DFT results

At the PBE0-D3(BJ)//ωB97X-D3(BJ) level, the gas-phase dissociative electron attachment e⁻ + Sn(nBu)Cl3 → SnCl3⁻ + nBu (remark: not checked against measurements) shows a thermochemical threshold energy at 0 K of -1.25 eV. At the B2GP-PLYP-D3(BJ)//ωB97X-D3(BJ) level, the gas-phase dissociative electron attachment e⁻ + IrCp(CO)(N2) → IrCp(CO)⁻ + N2 (remark: not checked against measurements) shows a thermochemical threshold energy at 0 K of -0.17 eV. According to B2GP-PLYP-D3(BJ)//ωB97X-D3(BJ), the gas-phase dissociative ionization e⁻ + Mg(iPr-amd)2 → Mg(iPr-amd) + iPr-amd⁺ (rearranged) + 2 e⁻ (iPr-amd: N,N'-diisopropylacetamidinato) (remark: not checked against measurements) has a thermochemical threshold energy at 0 K of 10.13 eV. According to ωB97M-V//ωB97X-D3(BJ), the gas-phase electron-impact dissociative ionization e + Al(SiH3)Cl → AlCl⁺ + SiH3 + 2e (remark: not checked against measurements) has a thermochemical threshold energy at 0 K of 10.16 eV. According to r2SCAN-D4//ωB97X-D3(BJ), electron ionization of gaseous RuCl2(CO) with neutral loss of RuCl2 to leave CO⁺ and 2 free electrons (remark: not checked against measurements) has a thermochemical threshold energy at 0 K of 15.54 eV. At the B2GP-PLYP-D3(BJ)//ωB97X-D3(BJ) level, the gas-phase dissociative electron attachment e⁻ + AlCl2(dmae) → AlCl2⁻ + dmae (dmae: 2-dimethylaminoethoxo) (remark: not checked against measurements) shows a thermochemical threshold energy at 0 K of 4.02 eV. At the PBE0-D3(BJ)//ωB97X-D3(BJ) level, the gas-phase dissociative electron attachment e⁻ + Ru(iPrCp) → Ru⁻ + iPrCp (remark: not checked against measurements; an atom's spin-orbit lowering may be too small) shows a thermochemical threshold energy at 0 K of 2.29 eV. According to B2GP-PLYP-D3(BJ)//ωB97X-D3(BJ), the gas-phase dissociative ionization e⁻ + ZrMeCl2 → ZrMeCl⁺ + Cl + 2 e⁻ (remark: not checked against measurements) has a thermochemical threshold energy at 0 K of 12.05 eV. At the PBE0-D3(BJ)//ωB97X-D3(BJ) level, the gas-phase ion-pair formation e⁻ + AlH2(SiH3) → AlH(SiH3)⁺ + H⁻ + e⁻ (remark: not checked against measurements) shows a thermochemical threshold energy at 0 K of 9.42 eV. According to CCSD(T)//ωB97X-D3(BJ), the polar dissociation of an isolated SF2Br molecule to SFBr⁺ and F⁻ by electron impact (remark: not checked against measurements) has a thermochemical threshold energy at 0 K of 8.15 eV. According to B2GP-PLYP-D3(BJ)//ωB97X-D3(BJ), the gas-phase dissociative electron attachment e⁻ + NtBu → (CH3)2CN⁻ + CH3 (parent molecule: tert-butylnitrene) (remark: not checked against measurements) has a thermochemical threshold energy at 0 K of 0.22 eV. According to ωB97M-V//ωB97X-D3(BJ), the gas-phase dissociative ionization e⁻ + TeMe(SMe) → TeMe + SMe⁺ + 2 e⁻ (remark: not checked against measurements) has a thermochemical threshold energy at 0 K of 11.28 eV. At the CCSD(T)//ωB97X-D3(BJ) level, the gas-phase ion-pair formation e⁻ + AlBr3(OMe2) → AlBr2(OMe2)⁺ + Br⁻ + e⁻ (remark: not checked against measurements) shows a thermochemical threshold energy at 0 K of 7.09 eV. At the CCSD(T)//ωB97X-D3(BJ) level, the gas-phase EI fragmentation pathway InH(NH2)2 + e⁻ → In(NH2)2 + H⁺ + 2e⁻ (remark: not checked against measurements) shows a thermochemical threshold energy at 0 K of 16.65 eV. At the r2SCAN-D4//ωB97X-D3(BJ) level, electron ionization of gaseous AlCl3(CO) with neutral loss of AlCl3 to leave CO⁺ and 2 free electrons (remark: not checked against measurements) shows a thermochemical threshold energy at 0 K of 14.40 eV. At the r2SCAN-D4//ωB97X-D3(BJ) level, the gas-phase dissociative ionization e⁻ + MoCpH(CO)2 → MoCpH(CO)⁺ + CO + 2 e⁻ (remark: not checked against measurements; a ground state's spin is unsure) shows a thermochemical threshold energy at 0 K of 9.09 eV. At the PBE0-D3(BJ)//ωB97X-D3(BJ) level, the gas-phase dissociative electron attachment e⁻ + TeOF2 → TeF2⁻ + O (remark: not checked against measurements) shows a thermochemical threshold energy at 0 K of 1.95 eV. According to CCSD(T)//ωB97X-D3(BJ), the gas-phase dissociative ionization e⁻ + HMe-amd → CH3NC(CH3)NH + CH3⁺ + 2 e⁻ (parent molecule: N,N'-dimethylacetamidine) has a thermochemical threshold energy at 0 K of 13.14 eV. According to ωB97M-V//ωB97X-D3(BJ), the gas-phase dissociative electron attachment e⁻ + WO2(OEt)2 → WO(OEt)2⁻ + O (remark: not checked against measurements) has a thermochemical threshold energy at 0 K of 6.28 eV. According to r2SCAN-D4//ωB97X-D3(BJ), the gas-phase dissociative electron attachment e⁻ + Al(OEt)3 → Al(OEt)2 + OEt⁻ (remark: not checked against measurements) has a thermochemical threshold energy at 0 K of 3.08 eV. At the B2GP-PLYP-D3(BJ)//ωB97X-D3(BJ) level, the gas-phase ion-pair formation e⁻ + BCl3(OMe2) → BCl2(OMe2)⁺ + Cl⁻ + e⁻ (remark: not checked against measurements) shows a thermochemical threshold energy at 0 K of 6.50 eV. At the r2SCAN-D4//ωB97X-D3(BJ) level, the gas-phase ion-pair formation e⁻ + GeMe3(CF3) → GeMe3⁺ + CF3⁻ + e⁻ (remark: not checked against measurements) shows a thermochemical threshold energy at 0 K of 8.15 eV. At the r2SCAN-D4//ωB97X-D3(BJ) level, the polar dissociation of an isolated ScCl2I molecule to ScClI⁺ and Cl⁻ by electron impact (remark: not checked against measurements) shows a thermochemical threshold energy at 0 K of 8.52 eV. According to ωB97M-V//ωB97X-D3(BJ), the gas-phase dissociative electron attachment e⁻ + SeHMe → SeH⁻ + CH3 (remark: not checked against measurements) has a thermochemical threshold energy at 0 K of 0.55 eV.